## unmodified copper (111), ordered monolayer of the phosphonic acid C18H39O3P (R-PO(OH)2 → RPO3H* + ½ H2, R = octadecyl)
rev-vdW-DF2 results
remark: not checked against measurements; a small difference, which magnifies errors
energy change per molecule added on taking the packing density from 3.64 to 4.55 per nm² (negative if energy is released): -2.7 eV
energy change per molecule added on taking the packing density from 4.55 to 5.21 per nm² (negative if energy is released): -2.9 eV